First-principles data

Q: What does at 0 K, r2SCAN give for Nb6Pb3Si4O26 (P31m)?
A: The largest linear electro-optic coefficient at constant strain is 35.83 pm/V, the clamped n³r along the optimal direction is 363.6 pm/V and the highest ratio of constant-strain n³r to relative permittivity along the field is 13.03 pm/V.

Task: estimate the at 0 K, PBEsol result for the rubidium barium iridium hydride RbBaIrH6 (F-43m).
Answer: largest linear electro-optic coefficient at constant strain 7.44 pm/V, largest n³r at constant strain 51.7 pm/V and highest ratio of constant-strain n³r to relative permittivity along the field 6.15 pm/V

Q: What does at 0 K, r2SCAN give for AgAlSiTe4 (I-4)?
A: The largest linear electro-optic coefficient at constant strain is 5.93 pm/V, the clamped n³r along the optimal direction is 128.5 pm/V and the highest ratio of constant-strain n³r to relative permittivity along the field is 13.34 pm/V.

Task: estimate the at 0 K, r2SCAN result for CsGeF3 (R3m).
Answer: largest linear electro-optic coefficient at constant strain 2.60 pm/V, clamped n³r along the optimal direction 10.0 pm/V and highest ratio of constant-strain n³r to relative permittivity along the field 0.93 pm/V

Task: estimate the at 0 K, r2SCAN+rVV10 result for the cesium sodium niobium sulfide CsNa2NbS4 (I-42m).
Answer: largest linear electro-optic coefficient at constant strain 4.62 pm/V, largest n³r at constant strain 33.3 pm/V and n³r^S/ε in the optimum orientation (ε ∥ applied field) 4.03 pm/V

Q: What does at 0 K, r2SCAN give for the magnesium tin phosphide MgSnP2 (Pmc21)?
A: The largest linear electro-optic coefficient at constant strain is 2.32 pm/V, the largest n³r at constant strain is 55.0 pm/V and the n³r^S/ε in the optimum orientation (ε ∥ applied field) is 5.01 pm/V.

Task: estimate the at 0 K, r2SCAN result for CsBO3H2 (P4bm).
Answer: largest linear electro-optic coefficient at constant strain 0.99 pm/V, clamped n³r along the optimal direction 3.7 pm/V and highest ratio of constant-strain n³r to relative permittivity along the field 0.66 pm/V

Task: estimate the at 0 K, r2SCAN result for LaNaGeSe4 (Ama2).
Answer: largest linear electro-optic coefficient at constant strain 7.61 pm/V, largest n³r at constant strain 122.8 pm/V and highest ratio of constant-strain n³r to relative permittivity along the field 9.33 pm/V

Task: estimate the at 0 K, PBEsol result for TaBaO2N (Pmc21).
Answer: largest linear electro-optic coefficient at constant strain 51.02 pm/V, largest n³r at constant strain 1170.1 pm/V and highest ratio of constant-strain n³r to relative permittivity along the field 21.77 pm/V

Q: What does at 0 K, r2SCAN give for SbO3H (Fdd2)?
A: The largest linear electro-optic coefficient at constant strain is 0.47 pm/V, the highest ratio of constant-strain n³r to relative permittivity along the field is 0.31 pm/V and the clamped n³r along the optimal direction is 2.3 pm/V.

Task: estimate the at 0 K, r2SCAN result for HfBa2Si2O8 (P4bm).
Answer: largest linear electro-optic coefficient at constant strain 8.65 pm/V, clamped n³r along the optimal direction 46.9 pm/V and highest ratio of constant-strain n³r to relative permittivity along the field 2.05 pm/V

Q: What does at 0 K, r2SCAN give for LiOCN (R3m)?
A: The largest linear electro-optic coefficient at constant strain is 6.98 pm/V, the largest n³r at constant strain is 28.6 pm/V and the n³r^S/ε in the optimum orientation (ε ∥ applied field) is 3.88 pm/V.

Task: estimate the at 0 K, r2SCAN result for CaTiOF4 (Pc).
Answer: largest linear electro-optic coefficient at constant strain 43.17 pm/V, n³r^S/ε in the optimum orientation (ε ∥ applied field) 17.87 pm/V and largest n³r at constant strain 261.3 pm/V

Q: What does at 0 K, r2SCAN+rVV10 give for TlK2As5S9 (P1)?
A: The largest linear electro-optic coefficient at constant strain is 9.29 pm/V, the largest n³r at constant strain is 116.8 pm/V and the n³r^S/ε in the optimum orientation (ε ∥ applied field) is 14.09 pm/V.

Q: What does at 0 K, r2SCAN+rVV10 give for AgInGeSe4 (I-4)?
A: The largest linear electro-optic coefficient at constant strain is 6.55 pm/V, the largest n³r at constant strain is 144.9 pm/V and the n³r^S/ε in the optimum orientation (ε ∥ applied field) is 13.64 pm/V.

Q: What does at 0 K, r2SCAN give for YKSiS4 (P21)?
A: The largest linear electro-optic coefficient at constant strain is 2.30 pm/V, the n³r^S/ε in the optimum orientation (ε ∥ applied field) is 2.00 pm/V and the largest n³r at constant strain is 21.5 pm/V.